the gas-phase dissociative electron attachment e⁻ + CF2I2 → CFI2 + F⁻ by CCSD(T)//ωB97X-D3(BJ) (remark: not checked against measurements) => thermochemical threshold E$_{th}$(0 K) 1.34 eV
a-In–Ga–Zn–O with cation ratio In:Ga:Zn = 5:1:3, Zn atom (neighbours O at 1.94, 2.00, 2.02 and 2.21 Å; H at 1.69 Å; nearest metal In at 2.91 Å; 1.69 Å from the defect) at interstitial H (charge 0; as H on metal; nearest metals Zn at 1.7 Å, In at 2.2 Å, Zn at 2.6 Å, Ga at 3.0 Å and Ga at 3.2 Å) by DFT (r2SCAN) (remark: a learned potential made the glass; the structure isn't a minimum in HSE06; the isotropic part lacks core polarization; this form is never the stable one in HSE06) => isotropic HFCC of ⁶⁷Zn -48.7 MHz, smallest-magnitude principal value of the ⁶⁷Zn hyperfine tensor -27.3 MHz, principal value of A(⁶⁷Zn) with the second-largest magnitude -52.6 MHz, largest-magnitude principal value of the ⁶⁷Zn hyperfine tensor -66.1 MHz